First-principles data

- ErO8Rb3V2 (P-3m1), under biaxial strain of +2.4% in the (11-20) plane: PBEsol (remark: not the ground state) total magnetic moment per atom 0.2 μB/atom
- CoTiCl6 (R-3), on the lattice of MnTiCl6: SCAN total magnetic moment per atom 0.4 μB/atom
- GaMg2NiO6 (R3), under biaxial strain of -1% in the (0001) plane: r²SCAN total magnetic moment per atom 0.1 μB/atom
- AsU (P6_3/mmc): PBEsol+SOC total magnetic moment per atom 1.2 μB/atom
- Ba3O3S4V2 (P6_3): BEEF-vdW total magnetic moment per atom 0.2 μB/atom
- AlFeSi (I4mm): LDA total magnetic moment per atom 0.2 μB/atom
- LaNaO6Ru2 (P4/mmm): SCAN total magnetic moment per atom 0.4 μB/atom
- Co4PdRu3 (P-6m2): PBEsol (remark: not the ground state) total magnetic moment per atom 0.7 μB/atom